First-principles data

HfO2(-111) (monoclinic, clean surface), surface O atom (bonded to 3 Hf, and to Mo of the adsorbate; 0.6 Å below the adsorbate-free surface's top heavy atom) beside the adsorbed product of the step MoF6 → MoF5* + F*, surface coverage 0.76 nm⁻²; r2SCAN ΔSCF on r2SCAN+rVV10 geometries (remark: its lab check passed, but had no case like this; the product may have lower forms); O 1s XPS peak position on a binding-energy scale zeroed at the adsorbate-free surface's vacuum level and calibrated with one measured line: 535.78 eV; EB(O 1s) − EB(substrate O 1s): 0.30 eV; O 1s CLS in the initial-state approximation, relative to the substrate peak: 0.34 eV; final-state term of ΔEB(O 1s) relative to the substrate peak: -0.04 eV
pseudomorphic Ti on bare TiN(111), ending in Ti; r2SCAN+rVV10; film strain from lattice mismatch, own HCP (0001) reference (+ = tensile, − = compressive): 2.0 %
CuAu-type InGaAs2, V(Ga), In and Ga in alternate (001) planes (the real alloy is mostly random), charge -3, atom: As with 1 Ga at 2.43 Å and 2 In at 2.60 Å, 2.2 Å from the defect; r2SCAN; QTAIM atomic charge of As in the ground state: -0.53 e; Δq_Bader(As) relative to the pristine bulk: 0.16 e
initially bare NiSi(010), in the setting Pnma, whose b is the shortest axis, after adsorbing 7.1 Br per nm², 1.13 nm² cell; r2SCAN+rVV10 (remark: a rebuilt layer, which a real surface needn't reach; from a provisional projection; the starting surface has a lower form); average Br–Si ICOHP of added Br bonded to 1 Si: -5.57 eV; average covalent bond order ICOBI between Br and Si for newly added Br bonded to 1 Si: 0.80
amorphous Si40C44H60 (SiC:H, [H] = 42 at.%), reaction Si-C + HF → Si-F + H-C of one molecule with one Si-C bond, one typical bond, r(Si–C) = 1.95 Å, CN(attacked Si) = 1 H + 3 C, CN(leaving C) = 4 Si, θ at C = 108°, 109°, 110° relative to the bond; rev-vdW-DF2 on r2SCAN+rVV10 geometries (remark: barely checked against measurements; the glass is a bond-switching model; probably about 0.2 eV too low, to judge by coupled cluster on molecules; the highest of 2 saddles; a higher saddle may lie on the way); barrier height ΔE‡ relative to the infinitely separated molecule and glass: 1.99 eV; ΔE‡ relative to the molecule's lowest minimum beside the bond: 2.02 eV
the aqueous cleavage of the Si-H bond of Si(OH)2F-H by HF, 3 further explicit waters, etchant at 1 mol/L, associative path; LC-ωPBE-D3(BJ)/SMD//B3LYP-D4 (remark: this method missed its lab check); Gibbs free energy barrier at 25 °C (largest rise from the reactants or any preceding minimum): 75.3 kJ mol⁻¹; log10(k_Eyring/s⁻¹) per bond at 25 °C with 1 mol/L etchant: -0.4
the gas-phase dissociation Fe(CO)4(PH3) → Fe(CO)3(PH3) + CO; B2GP-PLYP-D3(BJ)//ωB97X-D3(BJ) (remark: not checked against measurements; the double hybrid and the other functionals disagree; a ground state's spin is unsure; spin-contaminated); bond dissociation energy at 0 K: 3.79 eV
clean (100) surface of TiN, bis(ethylcyclopentadienyl)ruthenium adsorbed on a full inhibitor layer of butyltrihydroxysilane (bound by Si(nBu)(OH)3 → SiC4H11O3* + ½ H2; 5.6 per nm²), less one molecule per cell,, surface cell area 1.78 nm²; rev-vdW-DF2//r2SCAN+rVV10 (remark: not checked against measurements); energy of molecular adsorption, with negative values meaning bound: -0.59 eV
β-Ga2O3 film (C2/m phase, (100) orientation, free-standing, 6 cation layers), indexed using lattice parameters 12.2, 3.0 and 5.8 Å, 2×1 simulation cell, 2 H2O per 35 Å² added to each of the two surfaces; PBEsol on r2SCAN+rVV10 geometries (remark: the same calculation in r2SCAN+rVV10 missed its lab check); surface energy (mean of both faces, relative to the crystal and free H2O at 0 K): -0.03 J m-2; adsorption energy per H2O relative to the bare film (negative if favorable): -0.688 eV
the reaction Co(CH3CH(CH3)NCHCHNC(CH3)CH3)(iPr-dad)* → Co(iPr-dad)* + CH3CH(CH3)NCHCHNC(CH3)CH3* on Al/Co-terminated CoAl(110), iPr-dad: 1,4-diisopropyl-1,4-diazabutadiene; harmonic transition-state theory on RPBE//rev-vdW-DF2 (remark: the barrier may be far too high, as the path may not begin at the reactant's lowest pose); log₁₀(k_−1/s⁻¹), reverse step, per site with θ = 1 for each reacting adsorbate, T = 300 °C: -1.9
amorphous phase of In-Ga-Zn-O with 4:1:1 cation stoichiometry, O atom (bonded to 3 In and 1 Zn; 2.50 Å from the defect) at an O vacancy (charge 0; the missing O was bonded to 3 In and 1 Zn; nearest metals Zn at 1.9 Å, In at 2.0 Å, In at 2.1 Å, In at 2.3 Å and In at 3.7 Å); r2SCAN (remark: not checked against measurements; a learned potential made the glass; it may ionize in a larger cell; with the core hole its sign may differ); initial-state O 1s core-level binding energy shift relative to the O average in the defect-free film: 0.22 eV; ΔEB(O 1s, initial state) with respect to the same site in the defect-free cell: 0.38 eV
step N2H4* + O* → NH2NH* + OH* on Mo(110) with a preadsorbed O coverage of 10.7 nm⁻², supercell area of 1.12 nm²; rev-vdW-DF2 (remark: this method missed its lab check on clean surfaces' barriers; the layer has a lower arrangement that the search missed; the layer rearranges into a higher form than its reference, and a lower one may exist); Ea relative to separately adsorbed reactants: 1.30 eV; reverse Ea relative to isolated adsorbed products: 1.57 eV; TS energy shift, covered minus clean surface, gas-referenced: 0.86 eV
a-InGaZnO4 obtained at a quenching rate of 270 K ps⁻¹, O atom (of those within 4 Å) whose 1s level changes most at an O vacancy holding one H (charge +1); HSE06 ΔSCF on r2SCAN geometries (remark: not checked against measurements; a learned potential made the glass; without the cell's charged background, about 0.2 eV higher per unit of positive charge; some sites include a lasting rearrangement of the glass); average O 1s chemical shift from the mean oxygen binding energy in the defect-free film (24 sites): 0.13 eV; lowest O 1s core-level shift among 24 sites, relative to the mean O 1s binding energy of the defect-free film: -0.79 eV; O 1s chemical shift with respect to the average O 1s binding energy in the defect-free film, highest of 24 sites: 0.76 eV; ΔEB(O 1s) averaged over the 3 sites with a first coordination shell of 1 Ga and 2 Zn, measured from the mean O value in the film without defects: -0.32 eV; ΔEB(O 1s) averaged over the 3 sites with a first coordination shell of 2 In and 1 Ga, measured from the mean O value in the film without defects: 0.37 eV; mean O 1s core-level binding-energy shift over the 3 sites bonded to 2 In, 1 Ga and 1 Zn (relative to the O mean in the defect-free film): 0.28 eV
Ir(111), with a quarter layer of O in fcc hollows (2×2), surface Ir atom (bonded to 9 Ir, and to O of the adsorbate; 1.2 Å below the adsorbate-free surface's top heavy atom) beside reacted H2O2 (split into 2 × OH (on Ir)), coverage 0.98 per nm²; RPBE ΔSCF on r2SCAN+rVV10 geometries (remark: other products may be lower); Ir 4f7/2 BE (vs. EF, one-point calibration to experiment): 60.67 eV; EB(Ir 4f7/2) − EB(substrate Ir 4f7/2): -0.14 eV
reaction [Si(OH)4] + C2H5NO2 ⇌ [Si(C2H4NO2)(OH)3] + H2O in aqueous solution, ligand, in any protonation state: acetohydroxamate; DLPNO-CCSD(T)/CBS//B3LYP-D4 plus ωB97M-V/SMD solvation with no outer waters (remark: not checked against measurements, and ωB97M-V/SMD's mean absolute error on binding constants is 8.1 log units); common logarithm of the reaction equilibrium constant at 25 °C: -1.4
bulk GaAs (F-43m) in which C substitutes for 6.25% of the Ga (N_C = 1.4×10²¹ cm⁻³), neutral dopants in a periodic supercell, undoped r2SCAN lattice parameters, without SOC; LAK on r2SCAN geometries (remark: not checked against measurements; its carriers are neither clearly free nor bound); total magnetic moment per dopant: 0.30 Bohr magnetons; local magnetic moment of C: 0.04 Bohr magnetons; magnetization on the sites adjacent to C: 0.06 Bohr magnetons
one Na atom on freestanding single-layer h-BN with an isolated B monovacancy; HSE06+rVV10 on r2SCAN+rVV10 geometries (remark: the same calculation in r2SCAN+rVV10 missed its lab check); binding energy at the most stable site, relative to the free atom (positive = bound): 4.09 eV; transition-state energy for penetration relative to the free atom: -0.77 eV; energy relative to an adatom on the pristine sheet at its deepest site: -3.95 eV; ΔETS for passing through the sheet (ref. adatom on pristine sheet): -0.64 eV
F on O's site in amorphous In-Ga-Zn oxide (In:Ga:Zn = 1:1:2), at an O site originally bonded to Ga at 1.84 Å, Ga at 1.88 Å, Zn at 1.97 Å, Fermi level at the conduction band minimum, against ½F2 and ½O2; r2SCAN (remark: a learned potential made the glass; not checked against measurements; one site in one model; in a larger cell the conduction band may take its electrons); formation energy in charge state -1: 1.04 eV
amorphous phase of In-Ga-Zn-O with 1:3:2 cation stoichiometry, Ga atom (neighbours O at 1.82, 1.86, 1.89 and 2.00 Å; nearest metal Ga at 2.84 Å; 1.82 Å from the defect) at an O vacancy (charge +1; the missing O was bonded to 2 Ga and 1 Zn; nearest metals Ga at 1.7 Å, Ga at 1.8 Å, Zn at 2.0 Å, Ga at 2.7 Å and Zn at 3.4 Å); r2SCAN (remark: not checked against measurements; a learned potential made the glass; this method's Ga and In couplings were 30 to 70% too small in two measured radicals; the isotropic part lacks core polarization; this form is never the stable one in HSE06); ⁶⁹Ga Fermi-contact hyperfine constant: 73.7 MHz; ⁶⁹Ga hyperfine tensor principal component with the smallest absolute value: 61.9 MHz; principal ⁶⁹Ga hyperfine coupling constant of intermediate magnitude: 64.5 MHz; principal ⁶⁹Ga hyperfine coupling constant of largest magnitude: 94.8 MHz
amorphous phase of In-Ga-Zn-O with 1:1:4 cation stoichiometry, O atom (bonded to 1 Ga and 3 Zn; 3.90 Å from the defect) at an O vacancy holding one H (charge +1; as H on metal; the missing O was bonded to 4 Zn; nearest metals Zn at 2.0 Å, Zn at 2.0 Å, Zn at 2.0 Å, Zn at 3.0 Å and Zn at 3.4 Å); HSE06 on r2SCAN geometries (remark: such values missed their lab check; a learned potential made the glass); electric quadrupole coupling constant C_Q of the O-17 nucleus: -2.79 MHz
amorphous Ga-Zn oxide (Ga:Zn = 2:1), Ga atom (neighbours O at 1.89, 1.89 and 1.91 Å; nearest metal Ga at 2.78 Å; 1.73 Å from the defect) with the most spin in its sphere at an O vacancy (charge +1; the missing O was bonded to 2 Ga and 1 Zn; nearest metals Zn at 1.6 Å, Ga at 1.7 Å, Ga at 2.7 Å, Ga at 3.2 Å and Ga at 3.5 Å); LAK on r2SCAN geometries (remark: not checked against measurements; a learned potential made the glass; the isotropic part lacks core polarization; this form is never the stable one in HSE06); ⁶⁹Ga Fermi-contact hyperfine constant: 2404 MHz; ⁶⁹Ga hyperfine tensor principal component with the smallest absolute value: 2323 MHz; principal ⁶⁹Ga hyperfine coupling constant of intermediate magnitude: 2326 MHz; principal ⁶⁹Ga hyperfine coupling constant of largest magnitude: 2563 MHz
4H-SiC (P63mc), interstitial C next to interstitial H, 4H polytype, charge 0, spin 1/2, about Cs symmetry, nucleus: H with 1 C at 1.09 Å, part of the defect, 2.04 Å from the atom with the most spin; HSE06; ¹H principal hyperfine coupling constant (smallest in magnitude): 0.94 MHz; ¹H principal hyperfine coupling constant (intermediate in magnitude): -8.24 MHz; largest-magnitude eigenvalue of A(¹H): -11.4 MHz
alpha-gallium nitride, Cr(Ga), M_tot = 2 μ_B at q = +1, M_tot = 3 μ_B at q = 0; r2SCAN (remark: such barriers missed their lab check, and real ones can be far lower); electron capture barrier Eb (classical, CCD, initial charge state q = +1): 0.00 eV; Eb (Marcus), electron capture, q = +1: 0.00 eV; classical hole-capture energy barrier from the crossing of the configuration-coordinate curves, initial charge 0: 0.58 eV; non-radiative hole-capture barrier by Marcus theory, starting from charge state 0: 0.52 eV
the gas-phase reaction Y(SMe)3 → Y(SMe)2 + SMe; ωB97M-V//PBE0-D3(BJ) (remark: not checked against measurements); bond dissociation enthalpy, ΔH_298: 376.4 kJ mol⁻¹; ΔG_rxn at 298 K and 1 bar: 325 kJ mol⁻¹; ΔG_rxn at 500 K and 1 bar: 287 kJ mol⁻¹; ΔG_rxn at 700 K and 1 bar: 248 kJ mol⁻¹